Computed values

5-layer stack of MoS2 in AbA CaC AbA CaC AcA stacking, sites lettered from the bottom, anions in capitals by DFT (LDA) (remark: not checked against measurements) -> VBM relative to the vacuum level above -5.377 eV, conduction band edge E<sub>c</sub> relative to the vacuum level on the upper side -4.577 eV
an antiparallel bilayer of MgCl2 on H-MoTe2 in AbA BaC stacking, sites lettered from the bottom, anions in capitals, strained to a common lattice by rev-vdW-DF2 (remark: not checked against measurements) -> VBM relative to the vacuum level above -4.968 eV, conduction band edge E<sub>c</sub> relative to the vacuum level on the upper side -3.900 eV
WS<sub>2</sub> (3 layers, stacking AbA/BaB/AbA), sites lettered from the bottom, anions in capitals by r2SCAN+rVV10 (remark: not checked against measurements) -> vacuum-aligned VBM at Γ (upper-side vacuum) -5.410 eV, fraction of the VBM state localized on layer 1 from the bottom 21 %, fraction of the VBM state localized on layer 2 from the bottom 58 %, fraction of the VBM state localized on layer 3 from the bottom 21 %, E<sub>CBM</sub> at wave vector 0.53 × ΓK w.r.t. the vacuum above the top surface -4.039 eV, fraction of the CBM probability density in layer 1 from the bottom 25 %
van der Waals stack of two oppositely oriented PtS<sub>2</sub> monolayers in the AbC AcB arrangement, sites lettered from the bottom, anions in capitals by DFT (LDA) (remark: not checked against measurements) -> VBM relative to the vacuum level above -5.796 eV, conduction band edge E<sub>c</sub> relative to the vacuum level on the upper side -4.880 eV
a stack of MoS2, WS2 and WS2 (bottom to top) in AbA CaC AbA stacking, sites lettered from the bottom, anions in capitals, strained to a common lattice by optB86b-vdW (remark: not checked against measurements) -> VBM relative to the vacuum level above -5.453 eV, conduction band edge E<sub>c</sub> relative to the vacuum level on the upper side -4.345 eV
a 4-layer stack of H-MoTe2 in AbA CaC AcA CbC stacking, sites lettered from the bottom, anions in capitals by r2SCAN+rVV10 (remark: not checked against measurements) -> vacuum-aligned VBM at Γ (upper-side vacuum) -5.033 eV, fraction of the VBM state localized on layer 1 from the bottom 10 %, fraction of the VBM state localized on layer 2 from the bottom 40 %, fraction of the VBM state localized on layer 3 from the bottom 40 %, fraction of the VBM state localized on layer 4 from the bottom 10 %, E<sub>CBM</sub> at wave vector 0.60 × ΓK w.r.t. the vacuum above the top surface -4.027 eV
stack of MoSe2, MoSe2 and WSe2 (bottom to top) in AbA BcB AbA stacking, sites lettered from the bottom, anions in capitals, strained to a common lattice by rev-vdW-DF2 (remark: not checked against measurements) -> VBM relative to the vacuum level above -5.175 eV, conduction band edge E<sub>c</sub> relative to the vacuum level on the upper side -4.135 eV
parallel-stacked bilayer WSe<sub>2</sub> in AbA BcB registry, at -2% biaxial strain, sites lettered from the bottom, anions in capitals by rev-vdW-DF2 with spin-orbit coupling (remark: not checked against measurements) -> E<sub>v</sub>(K) vs. top-surface vacuum level -5.023 eV, fraction of the VBM state localized on layer 1 from the bottom 1 %, fraction of the VBM state localized on layer 2 from the bottom 99 %, E<sub>CBM</sub> at wave vector 0.55 × ΓK w.r.t. the vacuum above the top surface -4.039 eV, fraction of the CBM probability density in layer 1 from the bottom 58 %, fraction of the CBM probability density in layer 2 from the bottom 42 %
4-layer stack of BN in Ab Ca Bc Cb stacking, sites lettered from the bottom, anions in capitals by optB86b-vdW (remark: not checked against measurements) -> VBM relative to the vacuum level above -6.008 eV, conduction band edge E<sub>c</sub> relative to the vacuum level on the upper side -1.823 eV
AbA–BcB–AbA–BaB stacking configuration of 4-layer MoSe<sub>2</sub>, sites lettered from the bottom, anions in capitals by DFT (LDA) (remark: not checked against measurements) -> VBM relative to the vacuum level above -5.160 eV, conduction band edge E<sub>c</sub> relative to the vacuum level on the upper side -4.319 eV
a bilayer of H-WSTe (Te-W-S from the bottom) on MoSe2 in AbA BaB stacking, sites lettered from the bottom, anions in capitals, strained to a common lattice by HSE06 on r2SCAN+rVV10 geometries (remark: not checked against measurements) -> vacuum-aligned VBM at Γ (upper-side vacuum) -6.160 eV, fraction of the VBM state localized on layer 1 from the bottom 2 %, fraction of the VBM state localized on layer 2 from the bottom 98 %, E<sub>C</sub>(K) − E<sub>vac</sub>,top -5.329 eV, fraction of the CBM probability density in layer 1 from the bottom 100 %, fraction of the CBM probability density in layer 2 from the bottom 0.00 %
van der Waals stack of two oppositely oriented HfS<sub>2</sub> monolayers in the AbC AcB arrangement, at -4% biaxial strain, sites lettered from the bottom, anions in capitals by rev-vdW-DF2 with spin-orbit coupling (remark: not checked against measurements) -> vacuum-aligned VBM at Γ (upper-side vacuum) -5.994 eV, fraction of the VBM state localized on layer 1 from the bottom 85 %, fraction of the VBM state localized on layer 2 from the bottom 15 %, M-point conduction-band minimum (CBM) measured from the upper-surface vacuum level -5.540 eV, fraction of the CBM probability density in layer 1 from the bottom 1 %, fraction of the CBM probability density in layer 2 from the bottom 99 %
1L-Ga<sub>2</sub>S<sub>3</sub> (α-In<sub>2</sub>Se<sub>3</sub> type), at +1% biaxial strain, relaxed from a polar start, fourfold metal below and sixfold above by DFT (r2SCAN) (remark: not checked against measurements) -> VBM relative to the vacuum level above -7.215 eV, conduction band edge E<sub>c</sub> relative to the vacuum level on the upper side -5.078 eV
3-layer stack of α-In2Se3 (fourfold side down) in AbBcA BcCaB CaAbC stacking, sites lettered from the bottom, anions in capitals by r2SCAN+rVV10 (remark: not checked against measurements; rough, as the gap is nearly or fully closed) -> VBM with respect to the top-side vacuum level (at 0.30 of the way from Γ to M) -6.707 eV, fraction of the VBM state localized on layer 1 from the bottom 0.00 %, fraction of the VBM state localized on layer 2 from the bottom 0.00 %, fraction of the VBM state localized on layer 3 from the bottom 100 %, conduction band minimum at Γ relative to the top vacuum level -6.781 eV, fraction of the CBM probability density in layer 1 from the bottom 0.00 %
bilayer heterojunction with a SnSe<sub>2</sub> top layer and a polar CuInP<sub>2</sub>Se<sub>6</sub> bottom layer, √3×√3 on 1×1 cells, rotated by 30°, the polar layer strained to fit, the polar layer's dipole towards SnSe2, which lies on its side with the Cu by optB86b-vdW (remark: not checked against measurements) -> VBM relative to the vacuum level above -5.934 eV, conduction band edge E<sub>c</sub> relative to the vacuum level on the upper side -5.333 eV
van der Waals stack of two oppositely oriented SnS<sub>2</sub> monolayers in the AbC AcB arrangement, under a vertical pressure of 8 GPa, sites lettered from the bottom, anions in capitals by rev-vdW-DF2 (remark: not checked against measurements) -> VBM relative to the vacuum level above -6.477 eV, conduction band edge E<sub>c</sub> relative to the vacuum level on the upper side -5.451 eV